First-principles data

Task: estimate the optB88-vdW//r²SCAN+rVV10 result for the reaction C5H7N2* + H2 → IMe + H* at a full inhibitor layer of 1,3-dimethylimidazol-2-ylidene (bound by IMe → C5H7N2* + ½ H2; 2.6 per nm²) on clean Mo(110) (1.54 nm² cell) (remark: r2SCAN+rVV10 missed its lab check on layers' densities and losses).
Answer: reaction energy (from the separated reactants to the adsorbed products) -0.83 eV, reaction energy (from the separated reactants to the separated products) 1.78 eV, reaction energy (from the separated reactants to the separated products, with the surface annealed) 1.53 eV and desorption energy of the gaseous product 2.61 eV

Q: What does RPBE//rev-vdW-DF2 give for the surface reaction CHCCHCHCCH_ads → CHCCHCHCC_ads + H_ads on single-crystal Ru(10-11) (remark: not checked against measurements)?
A: The reaction energy (each species adsorbed separately) is -0.26 eV.

Q: What does RPBE//rev-vdW-DF2 give for the reaction cyclo[C(CH)CHCHCHCH]* + O* → cyclo[C(C)CHCHCHCH]* + OH* on Ir(211) (remark: not checked against measurements)?
A: The reaction energy (each species adsorbed separately) is -0.20 eV.

Task: estimate the optB88-vdW//rev-vdW-DF2 result for the reaction Rh(acac)(CO)2* + H* → Rh(CO)2* + Hacac* on Rh(111) (Hacac: acetylacetone (enol), acac: acetylacetonate) (remark: this method puts whole depositions too far uphill).
Answer: reaction energy (each species adsorbed separately) 0.45 eV

Task: estimate the r²SCAN+rVV10 result for the reaction [C2H3O2]* + MoCl5 → Cl* + [C2H3O2]MoCl4 at a full inhibitor layer of acetic acid (bound by AcOH + OH* → C2H3O2* + H2O; 3.4 per nm²), less one molecule per cell, on amorphous SiO2 with 4.1 OH/nm² (1.45 nm² cell) (remark: not checked against measurements; one patch of a glass that a learned potential made; the slab has a lower form).
Answer: reaction energy (from the separated reactants to the adsorbed products) -0.85 eV and reaction energy (from the separated reactants to the separated products) -0.09 eV